r2SCAN gives substitutional copper on the gallium site (Cu_Ga) (4-fold site) in Ca-Zn-Ga-Al compound Ca2ZnGa3Al4 [No. 115] (1 out of 12) a substitution energy E_sub of 0.0 eV.

MACE-MPA-0 (machine-learned potential) gives In substituting for Ge (next to 3 Ge and 1 Sn) in Sn3Ge2 [Cm] (1 in 12) a substitution energy E_sub of -0.1 eV.

PBEsol gives substitutional lead on the bismuth site (Pb_Bi) in palladium gold bismuth antimonide (Pd3AuBi2Sb6) [No. 148] (1 out of 8) a substitution energy E_sub of 0.2 eV.

MACE-MPA-0 (machine-learned potential) predicts that B substituting for Zn in Ba2ZnO3 [C2/c] (1 in 4) has a substitution energy E_sub of -1.3 eV.